DFT results

According to DFT (r2SCAN), Th2Sb2TeSe (space group P21/m, monoclinic) (at p = 3 GPa) has an a-axis lattice constant of 8.661 Å, a unit-cell parameter b of 4.306 Å, a c of 8.873 Å, a volumetric mass density of 9.173 g/cc and an average nearest-neighbor distance of 3.091 Å.
According to r²SCAN0, In2GaAlAs4 (space group Pmm2, orthorhombic) has a calculated electronic band gap of 1.7 eV.
According to PBE+U, LaMn2F8 (space group I-42m, tetragonal) has an a-axis lattice constant of 5.079 Å and a c of 11.91 Å.
According to DFT (r2SCAN), La5Sn3 (space group P63/mcm, hexagonal) has a mean atomic volume of 35 Å3/atom.